Computed values

Ba8Pt3Pd2 [C2/m], (110) surface, 15.3 Å film | HISS | computed bandgap energy: 0.00 eV
Sc<sub>3</sub>Mn<sub>2</sub>IrSn<sub>3</sub> [Amm2] | r2SCAN | computed bandgap energy: 0.00 eV